PBE gives the TiN electrode on a bilayer dielectric of 2.76-nm-thick HfO2 and 0.4-nm-thick SiO2 with 2 nitrogen atom(s) in the oxygen plane and 4 iridium atom(s) in the contact plane a Vth of 0.416 V, a log₁₀(J_gate) of -7.18 A/cm², a channel carrier density ns of 4.53 10¹²/cm², an effective workfunction of 4.62 eV and a work of separation per unit area of 4.05 J/m2.